DFT results

[LAK on r2SCAN geometries] amorphous In-Ga-Zn oxide (In:Ga:Zn = 2:3:1), Zn atom (bonded to 5 O at 2.02 to 2.33 Å), defect-free, quenched sample 6 (remark: such values missed their lab check; a learned potential made the glass): quadrupole coupling C_Q of ⁶⁷Zn = 15.7 MHz
[LC-ωPBE-D3(BJ)/SMD//B3LYP-D4] Si–O bond scission in Si(CH3)F2-OSiH3, a molecular model of low-k organosilicate glass, via acidic hydrolysis with H3O⁺ in water, associative pathway, second alternative to the lowest one located, 3 additional explicit waters, etchant concentration 1 mol/L (remark: this method missed its lab check; probably too high, as the hydronium must stay beside the bond): Gibbs energy barrier at 25 °C (largest rise from the reactants or any minimum reached first) = 99.8 kJ/mol
[harmonic transition-state theory on RPBE//rev-vdW-DF2] detachment of acac from SiH3 in SiH3OC(CH3)(CHC(CH3)(O))* on Pt(111), with both fragments remaining adsorbed, acac: acetylacetonate (remark: the path may rise further; it probably has a faster way to split; only an estimate, as no saddle converged; further bonds break past the saddle): log10 of the backward rate constant in s⁻¹ (300 °C, per site at unit coverages) = 9.0, log10 of the reaction probability per collision from the gas (300 °C) = -11.4
[HSE06 on r2SCAN geometries] indium gallium oxide (amorphous, 1 In per 2 Ga), In atom (neighbours O at 2.16, 2.17, 2.22, 2.22, 2.26 and 2.28 Å; nearest metal Ga at 3.10 Å; 5.88 Å from the defect) at an O vacancy holding one H (charge 0; as H on metal; the missing O was bonded to 4 In; nearest metals In at 2.0 Å, In at 2.3 Å, In at 2.4 Å, Ga at 3.4 Å and Ga at 3.6 Å) (remark: not checked against measurements; a learned potential made the glass; it may ionize in a larger cell; this method's Ga and In couplings were 30 to 70% too small in two measured radicals; the isotropic part lacks core polarization; this form is never the stable one in HSE06): isotropic ¹¹⁵In hyperfine coupling = 228 MHz, principal ¹¹⁵In hyperfine value (smallest in size) = 227 MHz, principal ¹¹⁵In hyperfine value (middle in size) = 227 MHz, principal ¹¹⁵In hyperfine value (largest in size) = 229 MHz
[r2SCAN] β-Ga2O3, Ge–Zn complex (GeGa–ZnGa), ground-state structure at each charge state q (remark: not checked against measurements): relaxation volume (charge 0) = 1.4 Å³, slope of the formation energy with tensile biaxial strain in the (001) plane (charge 0) = -23 meV/%, slope of the formation energy with tensile strain under uniaxial stress along [100] (charge 0) = -8 meV/%
[optB86b-vdW] R-stacked bilayer MoS2 sliding from the AbA BcB to the AbA CaC configuration, biaxial strain ε = -1%, site order: bottom to top, uppercase = anion (remark: not checked against measurements): peak interlayer shear stress = 489 MPa
[PBEsol ΔSCF on r2SCAN+rVV10 geometries] bare Cu2O (111) substrate, surface Cu atom (bonded to O, and to 2 C of the adsorbate; 0.4 Å below the adsorbate-free surface's top heavy atom) beside intact adsorbed Ru(EtCp)2, surface coverage 0.81 nm⁻² (remark: its lab check passed, but had no case like this; another termination may be more stable; the surface is metastable, as it has a lower form; its calibration, in a metal, may not carry over; less sure for a transition metal in a compound): core-level Cu 2p3/2 binding energy (from the vacuum level of the adsorbate-free surface, calibrated to one measured line) = 937.88 eV
[PBEsol] Ir (space group Fm-3m), ruthenium impurity atom on the (111) facet, Ru adatom attached to the close-packed B-type step (triangular microfacet) of unreconstructed vicinal (332), terrace width 12.5 Å, one Ru per 8.1 Å of step: magnetic moment of Ru = 0.9 μB